Computed values

| crystal | case | theory | remark | result |
|---|---|---|---|---|
| silicon (100)-(2×1) surface in which every dimer carries one NH₂ group and one hydrogen atom (NH₂ always on the same side of the row) | reaction Si-H* + MoOCl4 → Si-(MoOCl4·H)*, cell footprint 1.18 nm² | optB88-vdW//r2SCAN+rVV10 | r2SCAN+rVV10 missed its lab check on barriers | energy of the transition state with respect to the separated reactants -0.51 eV |
| bare Ru(10-10) | reaction [C6H6N]* + MoCl5 → Cl* + [C6H6N]MoCl4* at a full inhibitor layer of aniline (bound by aniline → C6H6N* + ½ H2; 3.3 per nm²), 0.92 nm² cell | rev-vdW-DF2//r2SCAN+rVV10 | not checked against measurements; its electronic state is in doubt; r2SCAN+rVV10's magnetism here may be an artefact | energy of the transition state with respect to the separated reactants -0.95 eV; reaction energy with the products still adsorbed, referenced to the separated reactants -1.38 eV |
| amorphous MoO3 with 4.1 OH per nm² (a model of molybdenum's native oxide), carrying the product of Mo(cht)(CO)3 → Mo(cht)(CO)2* + CO | H2 adsorbed, 1.46 nm² supercell, gas pressure 10 Pa | transition-state theory on HSE06-D3(BJ)//r2SCAN+rVV10 | not checked against measurements; one patch of a glass that a learned potential made; the precursor's own reaction is doubtful; the reference surface relaxed to a lower form | log10(θ) at adsorption-desorption equilibrium for the intact molecule, 250 °C, reactions ignored -5.4 |
| clean (100)-oriented TiN surface | reaction [C6H5N]H* + TiBr4 → [C6H5N]TiBr3* + HBr at a full inhibitor layer of aniline (bound by aniline → C6H6N* + ½ H2; 4.5 per nm²), less one molecule per cell,, cell footprint 1.78 nm² | optB88-vdW//r2SCAN+rVV10 | not checked against measurements | E(separated products) − E(separated reactants) -0.71 eV |
| β-Si3N4(0001) with 6.0 Cl and 6.0 NH per nm² | HfCl4 adsorbed, 1.50 nm² cell | transition-state theory on ωB97M-V//r2SCAN+rVV10 | not checked against measurements | log10[k_des,mol (s⁻¹)] at 150 °C 12.9 |
| OH-terminated amorphous HfO₂ (6.7 OH nm⁻²) | reaction O-[C6H12BO2]* + Hf(NMe2)4 → O-Hf(NMe2)3* + [C6H12BO2]NMe2 (Hf(NMe2)4 = tetrakis(dimethylamido)hafnium) at a full inhibitor layer of pinacolborane (bound by HBpin + H* → BC6H12O2* + H2; 3.3 per nm²), 1.19 nm² supercell, gas pressure 10 Pa | transition-state theory on rev-vdW-DF2//r2SCAN+rVV10 | not checked against measurements; from a constrained structure, not a true saddle; one patch of a glass that a learned potential made; with estimated vibrations | log10 of the first-order rate constant for reaction of the adsorbed species, in s⁻¹, at 250 °C -60.5 |
| clean Cu(111) | dicarbonyl(cyclopentadienyl)(ethyl)ruthenium adsorbed on a full inhibitor layer of butanethiol (bound by BuSH → C4H9S* + ½ H2; 6.1 per nm²), less one molecule per cell,, cell footprint 1.48 nm² | transition-state theory on optB88-vdW//r2SCAN+rVV10 | not checked against measurements; with estimated vibrations | log10[k_des,mol (s⁻¹)] at 150 °C 10.6; log10[k_des,mol (s⁻¹)] at 250 °C 12.0; log10[k_des,mol (s⁻¹)] at 350 °C 12.9 |
| bare W(110) | reaction MoO2Cl2 → MoOCl2* + O* at a full inhibitor layer of ethanol (bound by EtOH → C2H5O* + ½ H2; 6.7 per nm²), less one molecule per cell,, 1.48 nm² cell, gas at 10 Pa | transition-state theory on optB88-vdW//r2SCAN+rVV10 | not checked against measurements; from a constrained structure, not a true saddle; the reference layer relaxed to a lower form; the top may be a constrained point on the way into the layer; the top of the way in, as none of the reaction's own was located; with estimated vibrations | log10 of the reaction probability at 400 °C 0.0 |
| Si₀.₅Ge₀.₅(100)-(2×1):H (1 H per dimer atom) | SiH3Cl adsorbed, cell footprint 1.22 nm² | rev-vdW-DF2//r2SCAN+rVV10 | not checked against measurements; one random arrangement of the alloy | energy of molecular adsorption, with negative values meaning bound -0.26 eV |
| OH-terminated amorphous SiO₂ (4.1 OH nm⁻²) | reaction O-[C6H15Si]* + Ru(EtCp)2 → O-Ru(EtCp)* + [C6H15Si]EtCp (Ru(EtCp)2 = bis(ethylcyclopentadienyl)ruthenium) at a full inhibitor layer of (tert-butyl)(dimethylamino)dimethylsilane (bound by SiMe2(tBu)(NMe2) + H* → SiC6H15* + C2H7N; 2.1 per nm²), less one molecule per cell,, 1.45 nm² supercell, gas pressure 10 Pa | transition-state theory on ωB97M-V//r2SCAN+rVV10 | not checked against measurements; from a constrained structure, not a true saddle; one patch of a glass that a learned potential made; the final products' energy is unknown; the slab has a lower form; with estimated vibrations | log10 of the site-normalised net rate (s⁻¹) at 150 °C, parallel reactions not considered -54.1; log10 of the site-normalised net rate (s⁻¹) at 250 °C, parallel reactions not considered -44.4; log10 of the site-normalised net rate (s⁻¹) at 350 °C, parallel reactions not considered -37.8 |
| amorphous Si2N2O with 1.7 NH2, 3.4 OH and 3.4 NH per nm² | reaction O-H* + Ru(dmbd)(CO)3 → O-Ru(CO)3(dmbd·H)* (Ru(dmbd)(CO)3 = tricarbonyl(2,3-dimethylbutadiene)ruthenium), 1.18 nm² cell | optB88-vdW//r2SCAN+rVV10 | not checked against measurements; its edge-sharing tetrahedra may be unusually reactive; one patch of a glass that a learned potential made; the slab has a lower form | reaction energy with the products still adsorbed and the surface annealed, referenced to the separated reactants -0.55 eV |
| Mo(110)-(2×1)-O (0.5 ML, threefold hollow sites) | MoF6 adsorbed, 1.12 nm² supercell, gas pressure 10 Pa | transition-state theory on rev-vdW-DF2//r2SCAN+rVV10 | not checked against measurements; includes a rearrangement of the surface | log10(θ) at adsorption-desorption equilibrium for the intact molecule, 250 °C, reactions ignored 0.0 |